Calculated properties

iron on the gallium site with added hydrogen near the interface of a-HfO₂ on a-InGaZnO₄, at a depth of 2.9 Å in amorphous InGaZnO₄ from interface 1
functional: HSE
remark: one site in one model
spin-only total magnetic moment of the supercell, charge state +2: 4 Bohr magnetons
maximum on-site spin moment from Hirshfeld partitioning, on Fe, charge state +2: 3.42 Bohr magnetons